Simulation summary

Compound & Case & Method & Remark & Result \\
\hline
vitreous MgSiO₃ & reaction Si-O + HBr → Si-Br + H-O of one molecule with one Si-O bond, at one 1.64 Å bond picked for a low transition state, with the attacked Si bonded to 4 O, and the leaving O to 1 Si and 2 Mg at angles of 116° and 134° to the bond & r2SCAN on r2SCAN+rVV10 geometries & the same calculation in r2SCAN+rVV10 missed its lab check on reaction energies; a learned potential made the glass; other bonds change too; the search is unsure in glasses with a metal & E(product) − E(empty glass) − E(free molecule) 1.23 eV \\
silicon (100) surface in the 2×1 reconstruction with one chlorine atom at each end of every dimer & etch step Cl(g) → Cl (on the site's own Si), with the surface's Ge-Si parted (the first reaction of Cl• near the Si-Si back bond of (*Ge)(*Si)SiCl2; once the site has reacted with 1 Cl2; Ge in place of one of the site's Si neighbours), 1.18 nm² cell & HSE06-D3(BJ)//r2SCAN+rVV10 & not checked against measurements; includes the strain of a crowded layer; without the halogen atom's spin-orbit coupling & reactant adsorption energy (negative if bound) -0.32 eV; reaction energy ΔEr (product relative to isolated reactants) -2.59 eV \\